First-principles data

DFT (PBEsol) gives a neutral Co vacancy (site 2 of 4) in TaNbCo8Al2 [P3m1] (36-atom cell, from the pure elements) a formation enthalpy of 2.21 eV. rVV10 gives a neutral Hf vacancy (site 2 of 4) in Hf4TaSSe9 [P1] (30-atom cell, from the pure elements) (remark: doubtful: the cell, or its vacuum, may be too small for this result) a formation enthalpy of 4.99 eV. r2SCAN meta-GGA gives the ZnLiNaO$_2$(100) surface [#12] (t$_{film}$ = 10.5 Å) a CBM depth below vacuum of 1.82 eV. r2SCAN meta-GGA gives the AuPd(100) surface [#51] (t$_{film}$ = 4.7 Å) a surface energy of 1.21 J/m^2. HSE06 hybrid DFT gives the AgAuSr(11$\bar{2}$0) surface [#187] (t$_{film}$ = 11.8 Å) (remark: doubtful) a density of electronic states g(E) within roughly 0.2 eV on either side of the Fermi level of 0.224 states/eV per atom. TM predicts that a $\mathrm{V_{O}}^{×}$ center (site 6 of 8) in SnIn$_2$Mg$_3$O$_8$ [#8] (28-atom supercell, elemental reference states) (remark: doubtful: it includes the strain energy of another functional's geometry) has a formation enthalpy of 3.81 eV. HSE06 hybrid DFT gives a $\mathrm{Ar_{i}}^{×}$ center in H$_6$Cu$_3$NiO$_6$Cl$_2$ [#166] (supercell of 36 atoms) (remark: doubtful: the cells may be in different spin or electronic states, so their differences needn't come from the stated change) a total spin moment m$_s$ of the cell of 6 μ_B. r2SCAN-L predicts that Al$_3$Au$_2$Y$_3$ [#189] has a ΔE$_f$ of -0.61 eV/atom. HISS gives Ga$_2$IrSr$_2$ [#12] a computed energy gap of 0.00 eV. r2SCAN+D3(BJ) predicts that the SnCa$_3$(0001) surface [#194] (t$_{film}$ = 11.1 Å) has a work function of 3.09 eV. HSE06 hybrid DFT gives Rb2NiS2 [Immm] a length of lattice vector a of 3.455 Å, a lattice constant b of 7.349 Å and a unit-cell parameter c of 9.877 Å. HSE06 hybrid DFT predicts that the Ni$_4$Co$_4$Mn(100) surface [#139] (t$_{film}$ = 3.7 Å) (remark: doubtful) has a work function of 4.09 eV. r2SCAN+rVV10 gives a $\mathrm{Si_{As}}$ center in AlCa$_2$GeAs [#2] (1 out of 6) an energy of substitution of 2.67 eV. HSE06 hybrid DFT predicts that Br$_{5}$MoORb$_{2}$ [I4mm] has a length of lattice vector a of 7.615 Å and a unit-cell parameter c of 10.39 Å. DFT (PBEsol) predicts that ordered Ta$_{0.5}$Nb$_{0.5}$Rh$_3$Co$_3$Al [#44] has a ΔE$_f$ of -0.29 eV/atom. DFT-LDA predicts that a neutral Te-on-Ag antisite (5-fold site) in Ag3TeS3 [P21/m] (28-atom cell, from the pure elements) (remark: doubtful: it includes the strain energy of another functional's geometry) has a formation enthalpy of 0.14 eV. DFT (PBEsol) gives Ta2Nb5V5 [P2/m] a ΔE$_f$ of 0.07 eV/atom. r2SCAN+SOC gives the CuPt$_2$(001) surface [#63] (t$_{film}$ = 7.7 Å) a computed energy gap of 0.00 eV. DFT (PBEsol) predicts that a (100) thin film of AlMn$_2$Si (approximately 8 Å thick, indexed in the ordered unit cell, with In on the outermost Al sites) has a mean nearest-neighbour (NN) spacing of 2.488 Å, a thickness d from the bottommost to the topmost atom of 6.966 Å and a first-neighbor distance from a substitutional site to the film's host atoms of 2.707 Å. DFT (PBEsol) gives Ce substituting for W in tetragonal WO3 [P4/ncc] (25% Ce) (remark: doubtful: the moment doesn't fit the electron count, so bands are partly filled on this k-mesh) a total spin moment m$_s$ of the cell of 1.125 μ_B and a highest spin magnetic moment among all atomic sites of 0.214 μ_B. HSE06 hybrid DFT gives a $\mathrm{Ge_{P}}$ center (4-fold site) in Cd$_4$CsP$_3$ [#123] (1 out of 12) (remark: doubtful: the cells may be in different spin or electronic states, so their differences needn't come from the stated change) a computed maximum gap around the Fermi energy of 0.797 eV. HSEsol predicts that a $\mathrm{Sr_{Ba}}$ center in Nb$_2$BaNaO$_6$ [#123] (25% Sr substitution) has a density of electronic states g(E) within roughly 0.4 eV on either side of the Fermi level of 0.151 states/eV per atom. DFT (PBEsol) predicts that the (110) surface of V2Rh3 [Immm] (6.5 Å film) has a surface energy of 2.47 J/m^2. DFT (PBEsol) gives SnIn$_2$Br$_2$I$_2$ [#12] a B$_0$ of 18 GPa. DFT (PBEsol) gives the FeBaTeO$_6$(11$\bar{2}$0) surface [#149] (t$_{film}$ = 7.6 Å) a net magnetic moment μ of 0.44 μB per atom. DD-r2SCANH gives a neutral Li-on-Tl antisite in Na2LiTlCl6 [R3] (40-atom cell) (remark: doubtful) a computed maximum gap around the Fermi energy of 4.769 eV. DFT (PBEsol) predicts that a $\mathrm{Ir_{Ta}}$ center in orthorhombic TaLaO$_4$ (1 out of 4) has an energy of substitution of 8.38 eV. rMS-RPBEl predicts that a sheet of HfZrVS6 [R3] (2 layers) has a work function of 6.02 eV. DFT (PBEsol) predicts that RuWTa$_4$ [#123] has a B$_0$ of 249 GPa. HSE06 hybrid DFT predicts that ordered Mg$_{0.4}$Cd$_{0.4}$Hg$_{0.2}$Se$_{0.2}$Te$_{0.8}$ [#8] has a ΔE$_f$ of -0.73 eV/atom. rev-vdW-DF2 gives a $\mathrm{Zr_{Ga}}^{×}$ center in GaIrZr$_4$ [#124] (supercell of 24 atoms) a density of electronic states g(E) within roughly 0.4 eV on either side of the Fermi level of 1.163 states/eV per atom. DFT (PBEsol) gives a $\mathrm{Y_{Ta}}$ center in A15 SnTa$_3$ (1 out of 24) a density of electronic states g(E) within roughly 0.4 eV on either side of the Fermi level of 0.980 states/eV per atom.